- gaseous Zr(NMe2)3, name: tris(dimethylamido)zirconium: ωB97X-D3(BJ) zero-point energy 6.682 eV
- gaseous InMe(acac)⁻, singlet, anion of: (acetylacetonato)(methyl)indium: ωB97X-D3(BJ) zero-point energy 3.952 eV